According to r2SCAN meta-GGA, Ca7CdZr12O32 [Cm] has a volume of 14.3 Å³ per atom.

At the r2SCAN+rVV10 level, Ir3Te8 [R-3] shows a volume of 24.5 Å³ per atom.

According to r2SCAN meta-GGA, ErCo3Ni2 [P6/mmm, No. 191] has a volume of 13.4 Å³ per atom.

At the r2SCAN meta-GGA level, MgHgO2 [R-3m, No. 166] shows a volume of 13.3 Å³ per atom.

At the r2SCAN meta-GGA level, TiRhAl5 [P4/mmm, No. 123] shows a volume of 16.0 Å³ per atom.

According to r2SCAN meta-GGA, Cu7Zn4Ge [P-1, No. 2] has a volume of 12.4 Å³ per atom.

According to r2SCAN+rVV10, MgGa2SnN4 [Pc, No. 7] has a volume of 12.5 Å³ per atom.

According to r2SCAN meta-GGA, Li2Pt3Si [R-3m] has a volume of 15.5 Å³ per atom.